DFT results

crystal  space group  system  method  remark  result
ScAl2Si2  P-3m1  (10-11) surface, 9.3 Å film  r²SCAN  -  density of states within about 0.2 eV of the Fermi energy 0.355 states/eV per atom
ordered ZnTa1.5Nb0.5N4  R-3m, #166  -  MACE-MPA-0 (machine-learned potential)  doubtful: the cell and its end members may not have kept one structure  E_mix (ref. ZnTa2N4 and ZnNb2N4, both Fd-3m) 0.384 meV atom⁻¹
LaY4LuO9  Cm  S substituting for O (next to 2 La and 3 Y), 1 in 27  r2SCAN+rVV10  -  computed max. energy gap near EF 4.027 eV; computed gap between the highest occupied and lowest unoccupied levels 4.027 eV
K2CdGeSe4  I-4, #82  -  GGA-PBEsol  -  E_form -0.8 eV/atom
Hf4Se  -  (100) film, about 8 Å thick, with Ti for the outermost Hf  r²SCAN  doubtful: differences from other cells or methods may come from unequal k-meshes, smearings or other settings  largest local magnetic moment (spin contribution) 1.026 μB
AlTaNbW5  Pm, #6  -  AM05  -  density of states within about 0.4 eV of the Fermi energy 0.647 states/eV per atom
MgTiIrRh  F-43m, #216  neutral Ti-on-Ir antisite defect (TiIr), 32-atom cell  r²SCAN  -  average outward breathing displacement of the defect's nearest neighbours 0.073 Å; displacement d_max of the most displaced host atom 0.079 Å
Zr3Nb2Sn3  P6_3/mcm, #193  neutral native Sn interstitial (Sn_i), 32-atom cell  LAK  -  density of states within about 0.4 eV of the Fermi energy 0.507 states/eV per atom
MnBi2GeS6  R3  Cd substituting for Bi (site 1 of 2), 1 in 6  SevenNet-l3i5 (machine-learned potential)  not the ground state  substitution energy E_sub 0.1 eV
Rb2NaScBr6  I4/m, #87  neutral missing Br atom (VBr) (4-fold site), 30-atom cell  DD-RSH-CAM  -  computed max. energy gap near EF 3.625 eV; computed gap between the highest occupied and lowest unoccupied levels 2.271 eV; M_tot per cell 1 μB; largest local magnetic moment (spin contribution) 0.758 μB
Pd5Al3  Pbam  Sn substituting for Pd (next to 6 Al and 7 Pd), 1 in 20  v2-sregTM  -  density of states within about 0.4 eV of the Fermi energy 0.344 states/eV per atom
In4Ga2Te3Se3  Cm, #8  Sb-for-Te substitution (SbTe) (next to 2 Ga and 1 In), 1 in 9  rVV10  -  substitution energy E_sub 1.1 eV